{"formula": "adsorbate-free Mo(110)", "case": "surface Mo atom (bonded to 10 Mo, and to 2 F and N of the adsorbate; 0.1 Å above the adsorbate-free surface's top heavy atom) beside reacted NF3 (split into N (on Mo) and 3 × F (on Mo)), adsorbate coverage of 0.89 per nm²", "xc": "r²SCAN+rVV10", "remark": "other products may be lower", "shortest bond length Mo-Mo [Å]": 2.66, "longest bond length Mo-Mo [Å]": 3.20, "shortest bond length Mo-F (to the adsorbate) [Å]": 2.24, "longest bond length Mo-F (to the adsorbate) [Å]": 2.28, "bond length Mo-N (to the adsorbate) [Å]": 2.38}